| formula | system | functional | remark | log10 of the uptake rate ratio of W(110) to Si3N4 at 150 °C | log10 of the uptake rate ratio of W(110) to Si3N4 at 250 °C | log10 of the uptake rate ratio of W(110) to Si3N4 at 350 °C |
|---|---|---|---|---|---|---|
| W(110) (bare) against a-Si3N4 terminated by NH2 at 4.3 per nm² and NH at 4.3 per nm² | initial uptake of tetrakis(dimethylamido)hafnium after the inhibitor acetic acid (100 Pa; a full layer wherever it stays), partial pressure of the precursor: 10 Pa | transition-state theory on optB88-vdW//r2SCAN+rVV10 (no better than guessing on published processes) | r2SCAN+rVV10 missed its lab check on sticking probabilities; first steps on ideal surfaces, not a film's selectivity; one patch of a glass that a learned potential made; the slab has a lower form; this approach missed its lab check on selectivity; uptake on Si3N4 may be too low; uptake on W(110) is rough | -19.3 | -15.8 | -13.3 |